r2SCAN+D3(BJ) gives C4H12I6O4Ta2 (space group P-1) a harmonic mean of the directional hole effective masses of 2.122 m_e.
DFT-HSE06 gives ordered MgNi<sub>5</sub>As<sub>1.5</sub>P<sub>0.5</sub> (space group C2) an electronic DOS in a window of about ±0.4 eV centered on the Fermi energy of 0.384 states/eV per atom.
LAK gives Ag2 Cd1 S2 Se2 Sn1 (space group Aem2) (remark: doubtful: it includes the strain energy of another functional's geometry) an energy relative to the Fmm2 ordering of 96.17 meV per atom.
DFT (LDA) gives Y3TiO (space group Pm-3m) an electronic DOS in a window of about ±0.2 eV centered on the Fermi energy of 1.505 states/eV per atom and a maximum site-projected spin moment of 0.000 μB.